First-principles data

We ran r²SCAN+rVV10 on VLi17CsSb5S24 [P1] and found that its calculated band gap is 1.9 eV.
When Rb31BaAcTi7O32 [P1] is calculated with r²SCANh, the calculated band gap is 3.2 eV.